Calculated properties

PBEsol run on hexagonal Ti3Ru3GeSi2 in P-62m finished: bulk elastic modulus = 211 GPa
r2SCAN run on cubic ordered Ga0.75Al0.25Sb in P-43m, at p = 8 GPa finished: unit-cell parameter a = 5.918 Å, D_calc = 5.793 g/cm^3, avg. NN distance r_NN = 2.561 Å, shortest center-to-vertex distance in the Al coordination polyhedron = 2.571 Å, largest Al–ligand distance in the first coordination shell = 2.571 Å, ΔV/V_0 = -10.78 %